Simulation summary

- ordered Sn0.2Ge0.8Se0.2Te0.8(11-20) slab in R3m, 4.2 Å thick layer: DFT (r2SCAN) mean distance to the nearest neighbour 2.732 Å, distance between the film's outermost nuclei 2.065 Å, shortest distance between two atoms 2.606 Å